Computed values

As2K (C2/m, #12) by TM (remark: doubtful: it includes the strain energy of another functional's geometry) -> formation energy per atom -0.38 eV atom⁻¹ [experimental value: As2K (phase not stated): formation enthalpy = -127.2 kJ/mol (298 K)]
CrMn6Mo3V2 (I4mm, #107) by PBEsol -> formation energy per atom -0.04 eV atom⁻¹
CaNi3Sr (P3m1, #156) by PET-OMat-S (machine-learned potential) -> formation energy per atom -0.10 eV atom⁻¹
Pd4Cd5 (I4/mmm) by r²SCAN -> formation energy per atom -0.33 eV atom⁻¹
Co2MgNb (Fm-3m, #225) by SevenNet-0 (machine-learned potential) -> formation energy per atom -0.09 eV atom⁻¹
Au2BiSr2 (P4/mbm, #127) by SOGGA -> formation energy per atom -0.67 eV atom⁻¹
GeMo2Si5Ti (C2, #5) by r²SCAN -> formation energy per atom -0.41 eV atom⁻¹
Ag2BaGa4Pd (R-3m, #166) by vdW-DF3-opt2 (remark: doubtful: it includes the strain energy of another functional's geometry) -> formation energy per atom -0.31 eV atom⁻¹